Simulation summary

With HSE06, we obtain for an O vacancy with extra H and F, near the a-HfO2/a-In3GaZn2O8 interface (depth in a-In3GaZn2O8 = 0.5 Å, relative to interface 1) (remark: one site in one model; shallow levels aren't counted) a most stable charge state over the full EF range of the a-In3GaZn2O8 bandgap of 2 e.
With TASK, we obtain for Y on Al's site near the interface of amorphous Al2O3 on amorphous In3GaZn2O8 (0.5 Å into the amorphous In3GaZn2O8 from interface 1, at a site bonded to 5 O) (remark: one site in one model; shallow levels aren't counted) a most stable charge state over the full EF range of the a-In3GaZn2O8 bandgap of 0.00 e.